Computed values

With r²SCAN+rVV10, we obtain for (H3O)VF6 in P-1 a V 3d electron count per atom (filled states) of 2.6, a barycentre of the filled part of the V 3d band referenced to the valence band edge Ev of -3.31 eV, an O 2p electron count per atom (filled states) of 4.9, a barycentre of the filled part of the O 2p band referenced to the valence band edge Ev of -4.24 eV, a H 1s electron count per atom (filled states) of 0.4 and a barycentre of the filled part of the H 1s band referenced to the valence band edge Ev of -6.58 eV.

With r²SCAN+rVV10, we obtain for C₃₀H₁₄CuF₈O₄ in P1̄ an O 2p electron count per atom (filled states) of 4.7, a barycentre of the filled part of the O 2p band referenced to the valence band edge Ev of -4.45 eV, a F 2p electron count per atom (filled states) of 5.2 and a barycentre of the filled part of the F 2p band referenced to the valence band edge Ev of -6.27 eV.

Calculations on TlNiSO₄ in P2₁/m with r²SCAN+U yield a S 3p electron count per atom (filled states) of 1.2, a barycentre of the filled part of the S 3p band referenced to the valence band edge Ev of -8.53 eV, an O 2p electron count per atom (filled states) of 4.9 and a barycentre of the filled part of the O 2p band referenced to the valence band edge Ev of -5.29 eV.

Calculations on LiMn3Cl8 in C2/m with r²SCAN+U+rVV10 yield a Mn 3d electron count per atom (filled states) of 5.1, a barycentre of the filled part of the Mn 3d band referenced to the Fermi energy of -3.43 eV, a Cl 3p electron count per atom (filled states) of 5.6 and a barycentre of the filled part of the Cl 3p band referenced to the Fermi energy of -2.76 eV.

With r²SCAN+U+rVV10, we obtain for KLiMnBr₆ in P312 a K 3p electron count per atom (filled states) of 6.0, a barycentre of the filled part of the K 3p band referenced to the valence band edge Ev of -12.06 eV, a Mn 3d electron count per atom (filled states) of 5.1, a barycentre of the filled part of the Mn 3d band referenced to the valence band edge Ev of -3.96 eV, a Br 4p electron count per atom (filled states) of 5.5 and a barycentre of the filled part of the Br 4p band referenced to the valence band edge Ev of -1.44 eV.

Calculations on Dy(IO₃)₃·2H₂O in P1̄ with r²SCAN+rVV10 yield a Dy 5d electron count per atom (filled states) of 1.2, a barycentre of the filled part of the Dy 5d band referenced to the valence band edge Ev of -3.31 eV, a H 1s electron count per atom (filled states) of 0.4, a barycentre of the filled part of the H 1s band referenced to the valence band edge Ev of -6.56 eV, an I 5p electron count per atom (filled states) of 2.2 and a barycentre of the filled part of the I 5p band referenced to the valence band edge Ev of -4.92 eV.

Calculations on Zr4C3N in R-3m with r2SCAN meta-GGA yield a Zr 4d electron count per atom (filled states) of 2.6, a barycentre of the filled part of the Zr 4d band referenced to the Fermi energy of -3.74 eV, a C 2p electron count per atom (filled states) of 3.3, a barycentre of the filled part of the C 2p band referenced to the Fermi energy of -3.08 eV, a N 2p electron count per atom (filled states) of 4.2 and a barycentre of the filled part of the N 2p band referenced to the Fermi energy of -4.55 eV.

With r²SCAN+rVV10, we obtain for Na3YPa2Te6 in C2/m an Y 4d electron count per atom (filled states) of 1.9, a Pa 6d electron count per atom (filled states) of 2.6, a Pa 5f electron count per atom (filled states) of 1.9, a barycentre of the filled part of the Pa 5f band referenced to the Fermi energy of -0.78 eV, a Te 5s electron count per atom (filled states) of 1.7 and a barycentre of the filled part of the Te 5s band referenced to the Fermi energy of -11.71 eV.

Calculations on Cu₅Ag₄ in I4/mmm with r2SCAN meta-GGA yield a Cu 3d electron count per atom (filled states) of 9.8, a barycentre of the filled part of the Cu 3d band referenced to the Fermi energy of -2.91 eV, an Ag 4d electron count per atom (filled states) of 9.9 and a barycentre of the filled part of the Ag 4d band referenced to the Fermi energy of -4.86 eV.

Calculations on PtCu2Zn in P4/mmm with r2SCAN meta-GGA yield a Pt 5d electron count per atom (filled states) of 9.3, a barycentre of the filled part of the Pt 5d band referenced to the Fermi energy of -3.58 eV, a Cu 3d electron count per atom (filled states) of 9.8, a barycentre of the filled part of the Cu 3d band referenced to the Fermi energy of -2.98 eV, a Zn 3d electron count per atom (filled states) of 10 and a barycentre of the filled part of the Zn 3d band referenced to the Fermi energy of -7.59 eV.

Calculations on Fr₂AgF₈ in I4/mmm with r2SCAN meta-GGA yield an Ag 4d electron count per atom (filled states) of 8.6, a barycentre of the filled part of the Ag 4d band referenced to the valence band edge Ev of -4.96 eV, a F 2p electron count per atom (filled states) of 5.4 and a barycentre of the filled part of the F 2p band referenced to the valence band edge Ev of -2.76 eV.

Calculations on La₂Rh₂Al₃ in C2/m with r2SCAN meta-GGA yield an Al 3p electron count per atom (filled states) of 2.0 and a barycentre of the filled part of the Al 3p band referenced to the Fermi energy of -2.82 eV.

With r2SCAN meta-GGA, we obtain for ScPt₂Ge in Cmcm a Sc 3d electron count per atom (filled states) of 1.8, a barycentre of the filled part of the Sc 3d band referenced to the Fermi energy of -2.75 eV, a Pt 5d electron count per atom (filled states) of 9.0, a barycentre of the filled part of the Pt 5d band referenced to the Fermi energy of -3.84 eV, a Ge 4s electron count per atom (filled states) of 1.5 and a barycentre of the filled part of the Ge 4s band referenced to the Fermi energy of -9.73 eV.

With r2SCAN meta-GGA, we obtain for Ti6MoAl3 in P21/m a Ti 3d electron count per atom (filled states) of 2.9, a barycentre of the filled part of the Ti 3d band referenced to the Fermi energy of -1.42 eV, a Mo 4d electron count per atom (filled states) of 5.5, a barycentre of the filled part of the Mo 4d band referenced to the Fermi energy of -1.79 eV, an Al 3p electron count per atom (filled states) of 2.5 and a barycentre of the filled part of the Al 3p band referenced to the Fermi energy of -2.59 eV.

Calculations on C7H12O10PbS in P-1 with r²SCAN+rVV10 yield a Pb 6s electron count per atom (filled states) of 1.9, a barycentre of the filled part of the Pb 6s band referenced to the valence band edge Ev of -5.33 eV, a Pb 6p electron count per atom (filled states) of 0.8, a barycentre of the filled part of the Pb 6p band referenced to the valence band edge Ev of -4.08 eV, a H 1s electron count per atom (filled states) of 0.4 and a barycentre of the filled part of the H 1s band referenced to the valence band edge Ev of -6.90 eV.

Calculations on LaScCu₃ in Cmcm with r2SCAN meta-GGA yield a La 5d electron count per atom (filled states) of 2.5, a barycentre of the filled part of the La 5d band referenced to the Fermi energy of -2.34 eV, a La 4f electron count per atom (filled states) of 0.2, a barycentre of the filled part of the La 4f band referenced to the Fermi energy of -1.92 eV, a Sc 3d electron count per atom (filled states) of 1.8 and a barycentre of the filled part of the Sc 3d band referenced to the Fermi energy of -1.64 eV.